Simulation summary

Compound	Symmetry	Theory	Remark	Bulk modulus [GPa]
TiMoAl6	C2/m	EAM (force field)	doubtful: it relaxed to a cell whose proportions differ from the given one's by over 8%	51